Computed values

compound; symmetry; case; method; D(E) averaged from about 0.4 eV below to about 0.4 eV above EF [states/eV per atom]
Ta4FePt; P4/mcc; neutral Pt vacancy, 24-atom cell; HSE; 0.722